First-principles data

At the DFT (r2SCAN) level, YAl3N4 (Pmmm) shows a density of 4.663 g/cm³, a mean distance to the nearest neighbour of 2.071 Å, a lattice constant a of 2.992 Å, a lattice constant b of 4.437 Å, a lattice constant c of 6.060 Å and a mean distance from Al to its 6 nearest neighbours of 2.129 Å.